Simulation summary

intermetallic TaAg₅ in P6̄2m, hexagonal by PET-OMat-S (machine-learned potential) (remark: without LO-TO splitting) => top optical phonon 162 cm-1
Ti2VMo2 in R-3m, at 4 GPa by HSE06 => density of states within about 0.2 eV of the Fermi level 0.937 states/eV per atom
BiCl5 in P63/mmc by MS0 => mean electron mass 0.43 m_e
intermetallic VRuCo₂ in P4/mmm, tetragonal by TM => density of states within about 0.2 eV of the Fermi level 0.940 states/eV per atom, mean Fermi velocity 3.298 10⁵ m/s
BaAu2SiS3Se in P1, P1 order with 40% unlike pairs by HSE06 => density 5.910 g/cm³, mean distance to the nearest neighbour 2.346 Å, lattice constant a 6.516 Å, lattice constant b 6.530 Å, lattice constant c 10.31 Å
intermetallic Fe₃Al₂ in Fdd2, orthorhombic, biaxially strained by -0.8% in the (010) plane by PET-OMat-S (machine-learned potential) => volume 12.3 Å³/atom
cadmium cobalt aluminum oxide (CdCoAl₄O₈) in F4̄3m, cubic by LDA => largest spin moment on one atom 2.357 μB
Rb₂GeBr₂I₂ in I4/mmm, tetragonal, biaxially strained by -1% in the (001) plane by PBEsol => hole mass (harmonic mean over directions) 0.126 m_e, energy relative to the unstrained cell 1.217 meV/atom, mean in-plane stress, positive in tension -0.500 GPa
technetium silver fluoride (TcAgF₆) in R3̄, rhombohedral by r2SCAN => density 4.675 g/cm³, mean distance to the nearest neighbour 1.946 Å, lattice constant a 5.128 Å, lattice constant c 14.96 Å, mean distance from the Tc site to its 6 nearest neighbours 1.888 Å
Sc₂GeSe in Cmcm, orthorhombic by r2SCAN => energy of formation -1.40 eV/atom
copper gallium telluride (CuGa₂Te₄) in I4̄2m, tetragonal, relaxed from I4̄2m by rMS-RPBEl => volume 29.8 Å³/atom
cubic PbCsBr₃ by r2SCAN => mean electron mass 0.23 m_e
palmierite-type V₂Sr₃O₈ by r2SCAN (remark: doubtful) => hole mass (harmonic mean over directions) 2.177 m_e
AgCuCl6 in P312 by vdW-DF2 => energy of formation -0.42 eV/atom
Al₂In₃Sb₃As₂ in Cm, monoclinic, external pressure of 1 GPa by HSE06 => longest distance from As to its first shell of neighbours 2.647 Å, change in volume -1.772 %
intermetallic CoNiCu in P3m1, trigonal, external pressure of 4 GPa by PBEsol+DMFT => largest lasting moment of a d shell in the paramagnet 0.877 μB, largest instantaneous moment of a d shell 1.615 μB, mass enhancement of the quasiparticles 2.256